DFT results

Compound & Symmetry & Case & Method & Remark & Result \\
\hline
Pd$_{3}$PtW$_{2}$ & - & (110) film, thickness ≈ 9 Å, indices referred to the ordered cell & HSE06 & - & E$_{vac}$ − E$_{F}$ 5.16 eV \\
rhombohedral P$_{3}$Te$_{4}$Y$_{8}$Zn & R$\bar{3}$m & neutral interstitial phosphorus, supercell of 32 atoms & r2SCAN-L & - & average DOS within approximately ±0.4 eV of the Fermi level 0.423 states/eV per atom \\
tetragonal Ni$_{8}$Sb & I4/mmm & (001) slab, thickness t = 3.6 Å & HSE06 & - & calculated energy band gap 0.00 eV \\
Cu$_{3}$MgZn$_{2}$ & - & (10-10) film, thickness: approx. 11 Å & vdW-DF2 & - & E$_{vac}$ − E$_{F}$ 4.14 eV \\
Hf3ZrO8 & Pm & N substituting for O (site 2 of 8), 1 in 16 & BEEF-vdW & - & net spin magnetisation per cell 0.999 Bohr magnetons; highest spin moment of any atom 0.514 Bohr magnetons \\
monoclinic Au$_{2}$Cu$_{3}$InSn$_{6}$ & Cm & neutral missing tin atom (next to 4 Au and 2 Cu), 36-atom host supercell, chemical potentials taken from the elemental phases & SevenNet-0 (machine-learned potential) & - & energy of formation 0.56 eV \\
orthorhombic C$_{3}$GeSi$_{8}$ & Pmm2 & neutral missing carbon atom (next to 2 C), 48-atom host supercell, chemical potentials taken from the elemental phases & r2SCAN & doubtful & energy of formation 1.41 eV \\
trigonal Ge$_{2}$NiPdPt$_{2}$ & P3m1 & - & r2SCAN & - & E$_{f}$ -0.36 eV per atom \\